Computed values

## Sr3Pt3Zn8 in Immm
r2SCAN results
Pt–Zn nearest-neighbor distance: 2.55 Å
d_NN(Zn–Zn): 2.55 Å
Sr–Pt nearest-neighbor distance: 3.04 Å
Sr–Zn nearest-neighbor distance: 3.21 Å

## Li2NpBr6 in P-31m
r2SCAN+rVV10 results
Li–Br nearest-neighbor distance: 2.74 Å
Np–Br nearest-neighbor distance: 2.77 Å